Crystal, Symmetry, Case, Method, Remark, Result
hcp lanthanum (0001), -, 9.1 Å film, r2SCAN+D3(BJ), "doubtful: the average over energy may be far from the value at the Fermi level itself, and can even change the other way", DOS within ~0.2 eV of E_F 2.124 states/eV per atom
IrNbSi (001), #62, 10.9 Å film, DFT-PBEsol, -, workfunction 4.37 eV
H2MnO2, C2/m, "Co substituting for Mn, 1 in 6", LDA+U, -, net spin magnetic moment per cell 2 μ_B; maximum site-projected spin moment 4.589 μ_B
Rb2TeBrCl5, #107, -, DFT (LDA), -, conduction-band effective mass 0.42 m_e